Simulation summary

formula	symmetry	method	volume [Å³ per atom]
PbV2O7	#14	r2SCAN+U	18.8